WCo (Pm-3m, #221), in the unit cell of CoFe by PBEsol+DMFT → largest paramagnetic-state d-shell local moment at long times 0.387 μ_B, maximum instantaneous local moment of a d shell 1.461 μ_B, effective mass enhancement 1.384
ordered W0.5Mo0.5Te2 (P-6m2, #187) by PBEsol+DMFT → largest paramagnetic-state d-shell local moment at long times 0.047 μ_B, maximum instantaneous local moment of a d shell 1.785 μ_B
FeGa2S4 (P-42m), on the lattice of FeGa2Se4 by PBEsol+DMFT → largest paramagnetic-state d-shell local moment at long times 3.830 μ_B, maximum instantaneous local moment of a d shell 3.859 μ_B
RuSeF (P3m1) by PBEsol+DMFT → largest paramagnetic-state d-shell local moment at long times 0.446 μ_B, maximum instantaneous local moment of a d shell 1.637 μ_B, effective mass enhancement 1.528
CoNiO2 (R-3m, #166), +1.2% (0001) biaxial strain by PBEsol+DMFT → largest paramagnetic-state d-shell local moment at long times 0.739 μ_B, maximum instantaneous local moment of a d shell 1.136 μ_B, effective mass enhancement 4.385
MoRe2TaP4 (P3m1, #156) by PBEsol+DMFT → largest paramagnetic-state d-shell local moment at long times 0.104 μ_B, maximum instantaneous local moment of a d shell 1.723 μ_B, effective mass enhancement 1.020
CoK2F2Br2 (C2/m, #12), +2% (001) biaxial strain by PBEsol+DMFT → largest paramagnetic-state d-shell local moment at long times 2.954 μ_B, maximum instantaneous local moment of a d shell 2.967 μ_B
delafossite PdCoO2 (R-3m) by PBEsol+DMFT → largest paramagnetic-state d-shell local moment at long times 0.058 μ_B, maximum instantaneous local moment of a d shell 1.031 μ_B, effective mass enhancement 1.224
HfV2S4Se2 (P-3m1) by PBEsol+DMFT → largest paramagnetic-state d-shell local moment at long times 0.798 μ_B, maximum instantaneous local moment of a d shell 1.931 μ_B, effective mass enhancement 1.754
CdMn4Nb (F-43m, #216) by PBEsol+DMFT → largest paramagnetic-state d-shell local moment at long times 2.966 μ_B, maximum instantaneous local moment of a d shell 3.316 μ_B
ZnCrF6 (R-3), +2.4% uniaxial strain along [0001], other dimensions held by PBEsol+DMFT → largest paramagnetic-state d-shell local moment at long times 1.970 μ_B, maximum instantaneous local moment of a d shell 2.209 μ_B
ordered Nb0.5Ta0.5Al (Cmmm, #65) by PBEsol+DMFT → largest paramagnetic-state d-shell local moment at long times 0.079 μ_B, maximum instantaneous local moment of a d shell 1.708 μ_B, effective mass enhancement 1.050
HfTi2SiC4 (P3m1) by PBEsol+DMFT → largest paramagnetic-state d-shell local moment at long times 0.000 μ_B, maximum instantaneous local moment of a d shell 1.477 μ_B
SrPdAuSi2 (I-4m2) by PBEsol+DMFT → largest paramagnetic-state d-shell local moment at long times 0.000 μ_B, maximum instantaneous local moment of a d shell 0.676 μ_B, effective mass enhancement 1.005
InMn2AgTe4 (I-42m, #121) by PBEsol+DMFT → largest paramagnetic-state d-shell local moment at long times 4.816 μ_B, maximum instantaneous local moment of a d shell 4.836 μ_B
NbLi3Te4 (P-43m, #215) by PBEsol+DMFT → largest paramagnetic-state d-shell local moment at long times 0.000 μ_B, maximum instantaneous local moment of a d shell 1.715 μ_B
SnAuTi4C2 (P-6m2, #187), in the unit cell of V4AuSnC2 by PBEsol+DMFT → largest paramagnetic-state d-shell local moment at long times 0.121 μ_B, maximum instantaneous local moment of a d shell 1.578 μ_B, effective mass enhancement 1.092
NiSrTeO6 (P312, #149) by PBEsol+DMFT → largest paramagnetic-state d-shell local moment at long times 0.025 μ_B, maximum instantaneous local moment of a d shell 1.175 μ_B
Mn4BeSe2Te3 (Cm, #8) by PBEsol+DMFT (remark: not the ground state) → largest paramagnetic-state d-shell local moment at long times 4.836 μ_B, maximum instantaneous local moment of a d shell 4.853 μ_B
AlNb (Pnma, #62) by PBEsol+DMFT → largest paramagnetic-state d-shell local moment at long times 0.111 μ_B, maximum instantaneous local moment of a d shell 1.746 μ_B, effective mass enhancement 1.109
Cu2LuO4 (I4_1/a, #88) by PBEsol+DMFT → largest paramagnetic-state d-shell local moment at long times 0.325 μ_B, maximum instantaneous local moment of a d shell 0.862 μ_B, effective mass enhancement 2.069
PtMo (P4/mmm, #123) by PBEsol+DMFT → largest paramagnetic-state d-shell local moment at long times 0.130 μ_B, maximum instantaneous local moment of a d shell 1.770 μ_B, effective mass enhancement 1.110
InNi4Lu (F-43m, #216) by PBEsol+DMFT → largest paramagnetic-state d-shell local moment at long times 0.099 μ_B, maximum instantaneous local moment of a d shell 1.015 μ_B, effective mass enhancement 1.500
InRh2Fe (R-3m, #166), (0001) biaxial strain, ε∥ = +2%, ε⊥ = 0 by PBEsol+DMFT (remark: not the ground state) → largest paramagnetic-state d-shell local moment at long times 3.075 μ_B, maximum instantaneous local moment of a d shell 3.182 μ_B
Al4Mn3Fe (P4/mmm, #123) by PBEsol+DMFT → largest paramagnetic-state d-shell local moment at long times 2.550 μ_B, maximum instantaneous local moment of a d shell 2.951 μ_B
ordered Ti0.75Zr0.25 (P-6m2, #187) by PBEsol+DMFT → largest paramagnetic-state d-shell local moment at long times 0.142 μ_B, maximum instantaneous local moment of a d shell 1.668 μ_B, effective mass enhancement 1.157
FeLa3O (Pm-3m, #221) by PBEsol+DMFT → largest paramagnetic-state d-shell local moment at long times 2.772 μ_B, maximum instantaneous local moment of a d shell 2.891 μ_B
SnMnF6 (P-1, #2), in the unit cell of CuSnF6 by PBEsol+DMFT → largest paramagnetic-state d-shell local moment at long times 4.916 μ_B, maximum instantaneous local moment of a d shell 4.924 μ_B
Ti2NiAl8 (P4/mmm), on the lattice of Zr2NiAl8 by PBEsol+DMFT → largest paramagnetic-state d-shell local moment at long times 0.180 μ_B, maximum instantaneous local moment of a d shell 1.659 μ_B, effective mass enhancement 1.129
In2RhZn (P4/mmm, #123) by PBEsol+DMFT → largest paramagnetic-state d-shell local moment at long times 0.049 μ_B, maximum instantaneous local moment of a d shell 1.115 μ_B, effective mass enhancement 1.055
Hf2Mo (Cmcm), +1% uniaxial strain along [010] by PBEsol+DMFT → largest paramagnetic-state d-shell local moment at long times 0.168 μ_B, maximum instantaneous local moment of a d shell 1.724 μ_B, effective mass enhancement 1.068
Ir3Cr (Pm-3m, #221), uniaxial [111] strain of +3%, laterally clamped by PBEsol+DMFT → largest paramagnetic-state d-shell local moment at long times 1.245 μ_B, maximum instantaneous local moment of a d shell 2.394 μ_B, effective mass enhancement 1.948